{"formula": "KBaZrNbO6", "sg": "F-43m", "case": "+1.6% biaxial strain in the (001) plane, other dimensions held", "xc": "PBEsol", "remark": "doubtful", "reciprocal of the direction-averaged inverse hole effective mass [m_0]": 1.420}
{"formula": "Sc3GaAlN5", "sg": "I4mm", "xc": "WC", "remark": "doubtful: the gap is so narrow that the bands may be inverted", "reciprocal of the direction-averaged inverse hole effective mass [m_0]": 0.306}
{"formula": "ordered Cd₀.₅Hg₀.₅InAlO₄", "sg": "Pm, no. 6", "case": "(001) biaxial strain, ε = -1.6%", "xc": "PBE", "remark": "doubtful", "reciprocal of the direction-averaged inverse hole effective mass [m_0]": 1.912}
{"formula": "In2Ga2SSe3", "case": "sheet, -1.5% biaxial strain in its plane", "xc": "PBEsol", "remark": "doubtful", "reciprocal of the direction-averaged inverse hole effective mass [m_0]": 0.285}